First-principles data

Within r²SCAN, BaMn2NP in Cmcm, No. 63 (under 10 GPa) (remark: not the ground state) is found to have a magnetic moment of 1.17 μB/atom.
Within r²SCAN, CGe3Pb2 in Cm, No. 8 (at the lattice parameters of Sn2Ge3C) is found to have a mean distance to the nearest neighbour of 2.215 Å and a mean distance from the Pb site to its first shell of neighbours of 2.310 Å.
Within HSE, CaS2Sn in P4/nmm, No. 129 (relaxed from P21/m) is found to have a computed smallest direct gap of 0.914 eV.
Pd3Al in Pm-3m was studied in GGA-PBEsol, where its bulk modulus equals 192 GPa.
Within rVV10, Mo2Se8TiW in P3m1, No. 156 (uniaxial [11-20] strain of +3.6%, laterally clamped) is found to have a density of states within about 0.4 eV of the Fermi level of 0.200 states/eV per atom, an energy relative to the unstrained cell of 12.04 meV/atom and a uniaxial stress, positive in tension of 4.744 GPa.
Within PET-MAD-S 1.6 (machine-learned potential), Re3TaTi in Fmm2, No. 42 (-3.6% (001) biaxial strain) is found to have a volume of 14.8 Å³/atom.
Within r²SCAN, CHfIn2 in P6_3/mmc, No. 194 is found to have an elastic constant C33 of 185.5 GPa, an elastic constant C44 of 28.50 GPa, a Poisson's ratio (Hill average) of 0.338, a longitudinal speed of sound in a polycrystal of 4.015 km/s, a transverse speed of sound in a polycrystal of 1.985 km/s and an elastic Debye temperature of 251.0 K.
Within r²SCAN, N3Zr4 in C2/m, No. 12 is found to have an elastic Debye temperature of 553.9 K.
Within PET-MAD-S 1.6+D3(BJ) (machine-learned potential), Al2Ga2Li4S5Se3 in P1, No. 1 (remark: without LO-TO splitting) is found to have a highest zone-center phonon of 456 cm-1.
Within B3LYP, BaO8Sc4Sr in F-43m, No. 216 is found to have a computed smallest direct gap of 5.780 eV.
Within sX-LDA, sulfur (S) in I4/mmm, No. 139 is found to have a density of states within about 0.2 eV of the Fermi level of 0.204 states/eV per atom and a mean Fermi velocity of 13.95 10⁵ m/s.
Within rev-vdW-DF2, SiBr4 in I-43m (at 1 GPa) is found to have a hole mass (harmonic mean over directions) of 1.234 m_e.
Within SCAN+rVV10, Mo2Te6W in C2/m, No. 12 is found to have a computed band gap of 0.00 eV.
Cd4SSe2Te in I-42m was studied in GGA-PBEsol, where its hole mass (harmonic mean over directions) equals 0.188 m_e.
Within HSE, Mg2SnTe4 in I-42m is found to have an elastic constant C33 of 31.57 GPa, an elastic constant C44 of 16.81 GPa, a Poisson's ratio (Hill average) of 0.281, a longitudinal speed of sound in a polycrystal of 2.780 km/s, a transverse speed of sound in a polycrystal of 1.533 km/s and an elastic Debye temperature of 153.3 K.
Within r2SCAN-L, Pb2Pd6Sc in P-62m, No. 189 is found to have a volume of 18.1 Å³/atom.
Ni3Te4 in R-3m, No. 166 was studied in r²SCAN, where its formation energy equals -0.12 eV/atom.
brownmillerite dicalcium aluminate was studied in HSE, where its computed band gap equals 5.31 eV.
L10 NiPt (+1.2% (100) biaxial strain) was studied in PET-OMat-S (machine-learned potential), where its energy relative to the unstrained cell equals 3.942 meV/atom and its mean in-plane stress, positive in tension equals 3.926 GPa.
Within HSE, BiO6Pb2Sc in Fm-3m, No. 225 is found to have an electron effective mass of 0.38 m_e.
CrFe2Ru in I-4m2, No. 119 was studied in BEEF-vdW (remark: doubtful: it includes the strain energy of another functional's geometry), where its formation energy equals 0.17 eV/atom.
Within CHGNet 0.3.0 (machine-learned potential), O8Pd4Sr in R-3m, No. 166 is found to have a lowest optical phonon at the zone centre (negative if imaginary) of 62.22 cm⁻¹.
Within r2SCAN+SOC, TaNb7N4 in P3m1 is found to have a formation energy of -0.92 eV/atom.
Within GGA-PBEsol, F6PbRbRh in F-43m, No. 216 (under 6 GPa) is found to have a volume of 13.3 Å³/atom.